First-principles data

According to LDA, gamma-Ge3N4 (Fd-3m) has a ΔE relative to P63/m of 71.61 meV atom⁻¹.
According to PBEsol, gamma-trisilicon tetranitride has a ΔE relative to P63/m of 75.40 meV atom⁻¹.